Crystal; Space group; Theory; Result
C22H30NiS4; #2; r2SCAN+rVV10; "avg. Bader vol. (Ni) 14.6 Å3; avg. Bader vol. (C) 10.3 Å3; avg. Bader vol. (H) 6.6 Å3; avg. Bader vol. (S) 23.4 Å3"
Y5Ir2Te2; Cmce; r2SCAN+rVV10; "avg. Bader vol. (Y) 16.4 Å3; avg. Bader vol. (Ir) 33.5 Å3; avg. Bader vol. (Te) 41.6 Å3"
Fe2InNb; #123; DFT (r2SCAN); "avg. Bader vol. (Nb) 15.6 Å3; avg. Bader vol. (Fe) 14.1 Å3; avg. Bader vol. (In) 17.6 Å3"
AlHf3Pt12; #123; DFT (r2SCAN); "avg. Bader vol. (Hf) 11.3 Å3; avg. Bader vol. (Pt) 17.7 Å3; avg. Bader vol. (Al) 5.7 Å3"
YAl2; P63/mmc; DFT (r2SCAN); "avg. Bader vol. (Y) 17.1 Å3; avg. Bader vol. (Al) 21.7 Å3"
double perovskite Cl6Cs2FeNa; -; r2SCAN+U+rVV10; "avg. Bader vol. (Cs) 35.5 Å3; avg. Bader vol. (Na) 8.8 Å3; avg. Bader vol. (Fe) 9.1 Å3; avg. Bader vol. (Cl) 30.2 Å3"
Br6CaCeRb; #163; r2SCAN+U; "avg. Bader vol. (Rb) 30.8 Å3; avg. Bader vol. (Ca) 13.9 Å3; avg. Bader vol. (Ce) 21.2 Å3; avg. Bader vol. (Br) 45.4 Å3"
K2Se4TlU; #10; r2SCAN+rVV10; "avg. Bader vol. (K) 22.4 Å3; avg. Bader vol. (Tl) 30.5 Å3; avg. Bader vol. (U) 20.5 Å3; avg. Bader vol. (Se) 38.0 Å3"
In2SnZn2; #10; DFT (r2SCAN); "avg. Bader vol. (Zn) 17.4 Å3; avg. Bader vol. (In) 24.6 Å3; avg. Bader vol. (Sn) 28.4 Å3"
AlFe6Zr5; #71; DFT (r2SCAN); "avg. Bader vol. (Zr) 14.7 Å3; avg. Bader vol. (Fe) 18.1 Å3; avg. Bader vol. (Al) 13.9 Å3"
Au2O4Pd; #130; DFT (r2SCAN); "avg. Bader vol. (Pd) 13.7 Å3; avg. Bader vol. (Au) 16.5 Å3; avg. Bader vol. (O) 10.8 Å3"
BaCaF4; P4/mmm; DFT (r2SCAN); "avg. Bader vol. (Ba) 23.2 Å3; avg. Bader vol. (Ca) 12.2 Å3; avg. Bader vol. (F) 15.5 Å3"
NaO8Pa2U; #22; DFT (r2SCAN); "avg. Bader vol. (Na) 7.4 Å3; avg. Bader vol. (Pa) 15.0 Å3; avg. Bader vol. (U) 14.9 Å3; avg. Bader vol. (O) 12.7 Å3"
InSe3; P1; r2SCAN+rVV10; "avg. Bader vol. (In) 21.2 Å3; avg. Bader vol. (Se) 32.4 Å3"
SnS2; Fd-3m; DFT (r2SCAN); "avg. Bader vol. (Sn) 14.6 Å3; avg. Bader vol. (S) 28.3 Å3"
scheelite-type O4RbTc; -; DFT (r2SCAN); "avg. Bader vol. (Rb) 26.1 Å3; avg. Bader vol. (Tc) 10.8 Å3; avg. Bader vol. (O) 18.6 Å3"
CuNi2Zn6; #164; DFT (r2SCAN); "avg. Bader vol. (Ni) 13.0 Å3; avg. Bader vol. (Cu) 12.2 Å3; avg. Bader vol. (Zn) 12.4 Å3"
Ta2V3P2; C2/m; DFT (r2SCAN); "avg. Bader vol. (Ta) 15.9 Å3; avg. Bader vol. (V) 10.8 Å3; avg. Bader vol. (P) 16.7 Å3"
Ag2TaV2Se6; C2/m; DFT (r2SCAN); "avg. Bader vol. (Ag) 19.1 Å3; avg. Bader vol. (Ta) 13.3 Å3; avg. Bader vol. (V) 11.0 Å3; avg. Bader vol. (Se) 26.9 Å3"
Rb2BeTiSe4; Fddd; r2SCAN+rVV10; "avg. Bader vol. (Rb) 29.5 Å3; avg. Bader vol. (Be) 2.5 Å3; avg. Bader vol. (Ti) 10.7 Å3; avg. Bader vol. (Se) 41.0 Å3"
Cs3NbOS3; #160; r2SCAN+rVV10; "avg. Bader vol. (Cs) 37.8 Å3; avg. Bader vol. (Nb) 14.0 Å3; avg. Bader vol. (O) 18.4 Å3; avg. Bader vol. (S) 38.1 Å3"
BaHg2F6; P-31m; DFT (r2SCAN); "avg. Bader vol. (Ba) 27.0 Å3; avg. Bader vol. (Hg) 18.7 Å3; avg. Bader vol. (F) 17.4 Å3"
Mg2O15Ti7; #11; r2SCAN+U; "avg. Bader vol. (Mg) 4.7 Å3; avg. Bader vol. (Ti) 7.3 Å3; avg. Bader vol. (O) 14.4 Å3"
Ag2Br6HgSn; #146; r2SCAN+rVV10; "avg. Bader vol. (Ag) 20.1 Å3; avg. Bader vol. (Hg) 21.6 Å3; avg. Bader vol. (Sn) 23.2 Å3; avg. Bader vol. (Br) 33.9 Å3"
Cu2S3Sn; #44; DFT (r2SCAN); "avg. Bader vol. (Cu) 13.9 Å3; avg. Bader vol. (Sn) 19.1 Å3; avg. Bader vol. (S) 24.4 Å3"
MgPd6Ti5; #71; DFT (r2SCAN); "avg. Bader vol. (Mg) 5.3 Å3; avg. Bader vol. (Ti) 10.8 Å3; avg. Bader vol. (Pd) 21.1 Å3"
YAu6In; C2/m; DFT (r2SCAN); "avg. Bader vol. (Y) 13.5 Å3; avg. Bader vol. (Au) 20.6 Å3; avg. Bader vol. (In) 15.9 Å3"
CaYB; Cmcm; DFT (r2SCAN); "avg. Bader vol. (Ca) 23.5 Å3; avg. Bader vol. (Y) 26.1 Å3; avg. Bader vol. (B) 16.6 Å3"
GeNbY; #139; DFT (r2SCAN); "avg. Bader vol. (Y) 17.1 Å3; avg. Bader vol. (Nb) 18.3 Å3; avg. Bader vol. (Ge) 27.9 Å3"
C6H17Cl3GeO2P2; P-1; r2SCAN+rVV10; "avg. Bader vol. (Ge) 21.3 Å3; avg. Bader vol. (H) 6.0 Å3; avg. Bader vol. (C) 12.3 Å3; avg. Bader vol. (P) 5.0 Å3; avg. Bader vol. (O) 18.6 Å3; avg. Bader vol. (Cl) 34.1 Å3"
K2MnO11U3; #167; r2SCAN+U; "avg. Bader vol. (K) 19.0 Å3; avg. Bader vol. (Mn) 10.2 Å3; avg. Bader vol. (U) 14.0 Å3; avg. Bader vol. (O) 14.5 Å3"
CMg2Zr2; #166; DFT (r2SCAN); "avg. Bader vol. (Mg) 24.4 Å3; avg. Bader vol. (Zr) 18.0 Å3; avg. Bader vol. (C) 14.7 Å3"